First-principles data

formula & symmetry & method & remark & conduction-band effective mass [m0] \\
\hline
BrRhTe & C2/m, #12 & TASK & doubtful & 0.46 \\